formula  space group  theory  result
HfCrMnO7 (0001) surface  R-3, no. 148  HSE06, as a correction to r²SCAN+U+rVV10  IP (HSE06) 9.92 eV; E_vac − E_CBM (HSE06, most stable face) 6.12 eV
Sc3CsO5  C2/m, no. 12  r²SCAN+rVV10  net spin moment 0.00 μB/atom
GeSb3Te6  R-3m, no. 166  r²SCAN+rVV10  crystallographic density Dx 6.37 g/cm3; formation energy ΔEcp relative to the most competing phases 24 meV/atom; crystal binding energy relative to isolated atoms 2.84 eV/atom; DOS(EF) 0.43 per eV per atom
AlMn8Si7N16  I-4, no. 82  DFT (r2SCAN)  volume per atom 10.6 Å³/atom
pyrochlore bismuth platinate  -  the study of doping limits (r²SCAN, against HSE06's band edges)  p-type doping limit above the VBM 0.99 eV; n-type doping limit below the CBM 0.69 eV
Ge2S3F  R3, no. 146  r²SCAN+rVV10  net spin moment 0.00 μB/atom
Pd3Te2  Cmcm, no. 63  r²SCAN+rVV10  heat of formation -0.34 eV/atom
Zr2BN  P63/mmc, no. 194  DFT (r2SCAN)  computed band gap 0.00 eV